Q: What does r2SCAN meta-GGA give for a (20-1)-oriented LiSrLa3ZnSb2O12 surface (No. 4)?
A: The surface energy is 1.11 J/m2.